NiCuIn4 (P4/mmm) / PBEsol (remark: without LO-TO splitting) / highest Γ-point phonon frequency: 196 1/cm
RhTeS₂ (C2/m), +1.6% biaxial strain in the (001) plane / HSE06 (remark: without LO-TO splitting) / highest Γ-point phonon frequency: 367 1/cm